{"compound": "Cd2PI", "space_group": "R3m", "system": "(11-20) surface, 8.7 Å film", "method": "LDA", "valence band maximum below the vacuum level [eV]": 5.51}
{"compound": "In2S3", "space_group": "R-3c", "system": "(0001) surface, 8.9 Å film", "method": "PBE", "valence band maximum below the vacuum level [eV]": 6.85}
{"compound": "SnSSe (110)", "space_group": "Imma", "system": "5.3 Å thick", "method": "PBE+D3(BJ)", "valence band maximum below the vacuum level [eV]": 5.56}
{"compound": "WMoTe4", "space_group": "Pmmn", "system": "sheet, 4 layers", "method": "HSE06@PBE", "valence band maximum below the vacuum level [eV]": 4.79}